We ran r2SCAN on Nb4B2GeSe (P-6m2) (cell parameters taken from Nb4B2SnSe) and found that its mean distance to the closest neighbouring atom is 2.419 Å and its mean Ge-site bond distance (CN = 12) is 3.099 Å.
When Hg4Zn3Se2Te5 (R3m) (+1.5% shear strain between [1-100] and [0001]) is calculated with r2SCAN, the mean distance to the closest neighbouring atom is 2.658 Å, the shortest center-to-vertex distance in the Hg coordination polyhedron is 2.650 Å and the first-shell Hg bond distance (max.) is 2.833 Å.
When ilmenite-type MgGeO3 (R-3) (+1% uniaxial strain along [0001], other dimensions held) is calculated with HSE06, the mean distance to the closest neighbouring atom is 1.895 Å, the shortest center-to-vertex distance in the Ge coordination polyhedron is 1.862 Å and the first-shell Ge bond distance (max.) is 1.946 Å.
When CsCl-type InLa (cell parameters taken from MgLa) is calculated with r2SCAN, the mean distance to the closest neighbouring atom is 3.446 Å and the mean In-site bond distance (CN = 8) is 3.446 Å.
When ordered ZrAl1.5Ga0.5 (Fmmm) is calculated with r2SCAN (remark: doubtful), the mean distance to the closest neighbouring atom is 2.662 Å.
When SrLuAgSSe2 (Cmcm) (cell parameters taken from SrScAgSSe2) is calculated with r2SCAN, the mean distance to the closest neighbouring atom is 2.651 Å and the mean Lu-site bond distance (CN = 6) is 2.818 Å.
When Al2Ge2Te7 (C2/m) (cell parameters taken from Ga2Ge2Te7) is calculated with PBEsol, the mean distance to the closest neighbouring atom is 2.658 Å and the mean Al-site bond distance (CN = 4) is 2.665 Å.
We ran r2SCAN on Lu3ScHfN4 (Cm) (shear strain of +3% between the [010] and [100] directions) and found that its mean distance to the closest neighbouring atom is 2.228 Å, its shortest center-to-vertex distance in the Sc coordination polyhedron is 2.182 Å and its first-shell Sc bond distance (max.) is 2.429 Å.
When MgTi2N (C2/m) (cell parameters taken from MgZr2N) is calculated with r2SCAN, the mean distance to the closest neighbouring atom is 2.422 Å and the mean Ti-site bond distance (CN = 3) is 2.156 Å.
We ran r²SCAN+rVV10 on TiZrTaSe6 (P3m1) (+3% biaxial strain in the (0001) plane, other dimensions held) and found that its mean distance to the closest neighbouring atom is 2.637 Å, its shortest center-to-vertex distance in the Ta coordination polyhedron is 2.639 Å and its first-shell Ta bond distance (max.) is 2.640 Å.
When TlOBr (Pmmn) (cell parameters taken from TlOCl) is calculated with r²SCAN+D3(BJ), the mean distance to the closest neighbouring atom is 2.377 Å and the mean Br-site bond distance (CN = 2) is 2.698 Å.
We ran r2SCAN on SbInF6 (R-3) (-2.25% biaxial strain in the (0001) plane, other dimensions held) and found that its mean distance to the closest neighbouring atom is 2.099 Å, its shortest center-to-vertex distance in the F coordination polyhedron is 2.087 Å and its first-shell F bond distance (max.) is 2.187 Å.
When Co2Pt (Cmcm) (↑↑↓↓ spin order) is calculated with PBEsol, the mean distance to the closest neighbouring atom is 2.519 Å.
When Co3NiAl4 (Im-3m) (cell parameters taken from Co3PtAl4) is calculated with PBEsol, the mean distance to the closest neighbouring atom is 2.508 Å and the mean Ni-site bond distance (CN = 8) is 2.508 Å.
We ran r2SCAN on Ca3LaTe4 (Cmmm) (on the lattice of Ca3LaSe4) and found that its mean distance to the closest neighbouring atom is 2.960 Å and its mean Te-site bond distance (CN = 6) is 2.992 Å.
When Zn3Pb5Se4Te4 (Cm) (on the lattice of Zn3Hg5Se4Te4) is calculated with r2SCAN, the mean distance to the closest neighbouring atom is 2.602 Å and the mean Pb-site bond distance (CN = 4) is 3.043 Å.
When Al4NP2As (P3m1) (cell parameters taken from Ga4NP2As) is calculated with r2SCAN, the mean distance to the closest neighbouring atom is 2.210 Å and the Al-site bond distance averaged over the first neighbor shell is 2.291 Å.
We ran r²SCAN+rVV10 on PbGe2C (P3m1) (on the lattice of SnGe2C) and found that its mean distance to the closest neighbouring atom is 2.223 Å and its mean Pb-site bond distance (CN = 4) is 2.900 Å.
We ran PBEsol on Ti2CrCoPt2Al2 (Pmmm) (under uniaxial strain of +1.5% in the [100] direction, other dimensions fixed) and found that its mean distance to the closest neighbouring atom is 2.595 Å, its shortest center-to-vertex distance in the Al coordination polyhedron is 2.590 Å and its first-shell Al bond distance (max.) is 3.100 Å.
When Ti2ZrC (P63/mmc) (on the lattice of Ti2AlC) is calculated with PBEsol, the mean distance to the closest neighbouring atom is 2.282 Å and the mean Zr-site bond distance (CN = 12) is 2.959 Å.
We ran r2SCAN on Zr2Ni4GaSb (P-3m1) (under uniaxial strain of +2% in the [1-100] direction, other dimensions fixed) and found that its mean distance to the closest neighbouring atom is 2.541 Å, its shortest center-to-vertex distance in the Sb coordination polyhedron is 2.537 Å and its first-shell Sb bond distance (max.) is 2.550 Å.
When TaAs (I41md) (+3.6% shear strain between [110] and [001]) is calculated with r2SCAN, the mean distance to the closest neighbouring atom is 2.594 Å, the shortest center-to-vertex distance in the Ta coordination polyhedron is 2.594 Å and the first-shell Ta bond distance (max.) is 2.630 Å.
When Mg2Si (dimagnesium silicide) (Pnma) (under uniaxial strain of +1.6% in the [001] direction, other dimensions fixed) is calculated with r2SCAN, the mean distance to the closest neighbouring atom is 2.711 Å, the shortest center-to-vertex distance in the Si coordination polyhedron is 2.660 Å and the first-shell Si bond distance (max.) is 3.092 Å.
When TiFeNiZn (F-43m) (cell parameters taken from TiFeNiAl) is calculated with PBEsol, the mean distance to the closest neighbouring atom is 2.504 Å and the mean Zn-site bond distance (CN = 8) is 2.504 Å.
We ran r2SCAN on ordered In0.375Ga0.5Al0.125P (Pm) (shear strain of +6.75% between the [100] and [010] directions) and found that its mean distance to the closest neighbouring atom is 2.392 Å, its shortest center-to-vertex distance in the In coordination polyhedron is 2.490 Å and its first-shell In bond distance (max.) is 2.560 Å.
We ran r2SCAN on ordered Hf0.5Zr0.5Ag2 (Immm) (cell parameters taken from HfZrZn4) and found that its mean distance to the closest neighbouring atom is 2.615 Å and its mean Ag-site bond distance (CN = 3) is 2.468 Å.
We ran r2SCAN on TiRhCu2 (I4/mmm) (+3% uniaxial strain along [100], other dimensions held) and found that its mean distance to the closest neighbouring atom is 2.567 Å, its shortest center-to-vertex distance in the Cu coordination polyhedron is 2.567 Å and its first-shell Cu bond distance (max.) is 2.748 Å.
When zincblende cadmium(II) selenide (F-43m) ((110) plane strained biaxially by +2.4%, remaining dimensions unchanged) is calculated with HSE06, the mean distance to the closest neighbouring atom is 2.699 Å, the shortest center-to-vertex distance in the Se coordination polyhedron is 2.699 Å and the first-shell Se bond distance (max.) is 2.712 Å.
We ran r2SCAN on MgTlO6I (P312) (remark: doubtful: two programs disagree under PBEsol) and found that its mean distance to the closest neighbouring atom is 1.943 Å.
We ran r2SCAN on Ba2In7Sn (P-4m2) (under uniaxial strain of -1.5% in the [110] direction, other dimensions fixed) and found that its mean distance to the closest neighbouring atom is 3.074 Å, its shortest center-to-vertex distance in the Sn coordination polyhedron is 2.965 Å and its first-shell Sn bond distance (max.) is 2.965 Å.
When Ba2CoPtN (P4/mmm) (cell parameters taken from Ca2CoPtN) is calculated with r2SCAN, the mean distance to the closest neighbouring atom is 2.295 Å and the mean Ba-site bond distance (CN = 2) is 2.493 Å.
When C8H8O2Se2 (P-1) (on the lattice of C8H8O2S2) is calculated with HSE06+D3, the mean distance to the closest neighbouring atom is 1.218 Å and the mean Se-site bond distance (CN = 2) is 1.887 Å.